Computed values

With AM05, we obtain for MgPt4PdSb (P4/mmm, #123) a D(E) averaged from about 0.4 eV below to about 0.4 eV above EF of 0.433 states/eV per atom.
Calculations on La4PdNi (P4/mcc, #124) with HSE06 yield a D(E) averaged from about 0.4 eV below to about 0.4 eV above EF of 0.917 states/eV per atom.
With HSE06, we obtain for a neutral Hf vacancy (site 4 of 4) in Hf4NbC2N3 (Cm) (30-atom cell) a D(E) averaged from about 0.4 eV below to about 0.4 eV above EF of 0.199 states/eV per atom.
Calculations on Ta7Cu6 (R-3m) with HSE06 yield a D(E) averaged from about 0.4 eV below to about 0.4 eV above EF of 0.546 states/eV per atom.
Calculations on the point defect Ge_Fe in bcc iron (1 out of 32) with r2SCAN yield a D(E) averaged from about 0.4 eV below to about 0.4 eV above EF of 0.715 states/eV per atom, a spin polarization near EF of -33.46 %, a total spin moment per cell of 77.82 μ_B and a largest local magnetic moment (spin contribution) of 2.620 μ_B.
Calculations on ScAuGa (P-6m2, #187) with AM05 yield a D(E) averaged from about 0.4 eV below to about 0.4 eV above EF of 0.521 states/eV per atom.
With HSE06, we obtain for Ag substituting for Cr in Cr3Si (Pm-3n) (1 in 24) a D(E) averaged from about 0.4 eV below to about 0.4 eV above EF of 0.512 states/eV per atom.
With PBEsol, we obtain for the neutral point defect V_Co in TiCoSi (P4/nmm, #129) (24-atom supercell) a D(E) averaged from about 0.4 eV below to about 0.4 eV above EF of 0.777 states/eV per atom.